Calculated properties

Crystal & Symmetry & System & Theory & Result \\
\hline
ScHfInN & P-6m2 & - & PBEsol & room-temperature resistivity 12.2 μΩ-cm \\
ZrNH & F-43m & - & r²SCAN & enthalpy of formation -1.30 eV per atom \\
ordered TlPbCuGe$_{0.5}$Si$_{0.5}$O$_{4}$ & P2$_{1}$ & temperature: 300 & HSE06 & κ$_{L}$ along the highest-κ$_{L}$ direction (BTE, HSE06, 300 K) 0.65 W m-1 K-1; κ$_{L}$,avg (300 K, isotopically pure, BTE, HSE06) 0.44 W m-1 K-1; relative contribution of four-phonon processes to the scattering of heat-carrying modes at room temperature, from the Boltzmann transport equation with HSE06 30.3 %; phonon mean free path at 50% cumulative lattice thermal conductivity at room temperature (BTE, HSE06) 11.8 nm; HSE06 lattice thermal conductivity in the a direction at room temperature from the phonon BTE 0.50 W m-1 K-1; lattice contribution to the thermal conductivity along b at room temperature (Boltzmann transport, HSE06 hybrid functional) 0.43 W m-1 K-1 \\
BeZn$_{8}$As$_{6}$ & P2$_{1}$ & temperature: 300 & Boltzmann equation in the hybrid HSE06 & direction-averaged lattice thermal conductivity κ$_{lat}$ at room temperature from the HSE06 phonon BTE 1.61 W m-1 K-1; smallest principal value of the HSE06 BTE lattice thermal conductivity tensor at room temperature 1.55 W m-1 K-1; κ$_{L}$ anisotropy (max/min) at room temperature from the HSE06 phonon BTE 1.07; mode-averaged phonon linewidth normalized by frequency at room temperature with the HSE06 hybrid functional 5.0 %; proportion of κ$_{lat}$ carried by interband phonon tunnelling at room temperature in HSE06 22 % \\
Zr$_{3}$NiRuRhIn$_{3}$ & P$\bar{6}$ & - & r²SCAN & enthalpy of formation -0.55 eV per atom \\
ThCr2Si2-type Ir$_2$PrSi$_2$ & - & - & r²SCAN & enthalpy of formation -1.13 eV per atom \\
CdGe$_{6}$Si$_{2}$S & R3m & - & r²SCAN & net magnetic moment μ 0.00 μB per atom \\
MgSb & Pbca & - & r2SCAN+rVV10 & enthalpy of formation -0.37 eV per atom \\